Calculated properties

substitutional Y on the Ta site in amorphous Ta₃₉Al₁₄N₄₇ (mean over sites) was studied in DFT (r2SCAN) (remark: a learned potential made the glass), where its QB(Y) equals 1.73 e, its volume of the Bader basin of Y equals 13.1 Å^3, its Y magnetic moment equals 0 Bohr magnetons and its nearest-neighbor distance of Y equals 2.26 Å.
Y migration by the vacancy mechanism in TaN in P-62m (on Ta's site, paired with a vacancy of Ta) was studied in DFT (r2SCAN), where its Bader charge of Y in the lowest-energy configuration equals 1.76 e, its local magnetic moment on Y in the most stable configuration equals 0 Bohr magnetons, its defect relaxation volume in the ground state equals 3.3 Å^3, its shortest Y-N distance in the lowest-energy state equals 2.27 Å and its shortest Y-Ta distance in the lowest-energy state equals 2.93 Å.
Within DFT (r2SCAN), Al on Y's site next to F on O's site in cubic Y2O3 in Ia-3 (charge -1, on the Y site with 6 O at 2.25 to 2.33 Å) is found to have a Bader partial charge q on one yttrium atom lying 4.4 Å from the defect center of 2.11 e, a Bader partial charge q on one oxygen atom lying 4.8 Å from the defect center of -1.46 e, a Bader partial charge q on one oxygen atom lying 4.9 Å from the defect center of -1.46 e and a Bader partial charge q on one oxygen atom lying 5.1 Å from the defect center of -1.45 e.
substitutional Y on the Ir site in amorphous Ir₄₅Ta₅₅ (mean over sites) was studied in DFT (r2SCAN) (remark: a learned potential made the glass), where its QB(Y) equals 1.43 e, its volume of the Bader basin of Y equals 13.0 Å^3, its Y magnetic moment equals 0 Bohr magnetons and its nearest-neighbor distance of Y equals 2.67 Å.
The N–Y complex (N_O–Y_Zr) in ordered Hf₀.₅Zr₀.₅O₂ in Pc (polar orthorhombic phase, Hf and Zr in alternate (001) planes, charge 0, on the O site with 2 Hf at 2.04 to 2.13 Å and 1 Zr at 2.17 Å, atom: Y with 7 O at 2.16 to 2.99 Å and 1 N at 2.41 Å, part of the defect) was studied in DFT (r2SCAN), where its ground-state Bader charge of Y equals 2.23 e.
Y on Si's site in TiSi2 in Cmcm (the lowest of the inequivalent sites) was studied in DFT (r2SCAN), where its net Bader charge of yttrium equals 1.12 e, its local magnetic moment on Y equals 0 Bohr magnetons, its defect relaxation volume equals 19.2 Å^3, its shortest Y-Si interatomic distance equals 2.74 Å and its shortest Y-Ti interatomic distance equals 2.75 Å.
Within DFT (r2SCAN), F on O's site next to Y on La's site in hexagonal La2O3 in P-3m1 (charge +1, on the O site with 6 La at 2.73 Å, atom: Y with 6 O at 2.20 to 2.58 Å and 1 F at 2.86 Å, part of the defect) is found to have a ground-state Bader charge of Y of 2.19 e.